compound & case & method & remark & quadrupole coupling C_Q of ¹⁷O [MHz] \\
\hline
low-density a-InGaZnO$_4$ model with ρ = 5.53 g·cm⁻³ & O atom (bonded to 3 In at 2.03 to 2.18 Å), pristine structure from quench run 5 & LAK on r²SCAN geometries & such values missed their lab check; a learned potential made the glass & 3.79 \\